DFT results

r2SCAN run on hafnon (hafnium silicate), molybdenum at an interstitial site (Mo(i)) finished: minimum Mo–O interatomic distance in charge state -2 = 2.15 Å, minimum Mo–O interatomic distance in charge state -4 = 2.16 Å
HSE06 run on C-type yttria, molybdenum at an interstitial site (Mo(i)) finished: minimum Mo–O interatomic distance in charge state 0 = 2.30 Å